First-principles data

Crystal, Symmetry, Method, Pb-site bond length averaged over the 4 nearest neighbours [Å]
Pb3Si4Ge7, Cm, DFT-PBEsol, 2.687
ordered PbZnS0.5Se1.5, "Pm, #6", DFT-r2SCAN, 2.966
Pb5Ge7, "C2, #5", DFT-r2SCAN, 3.093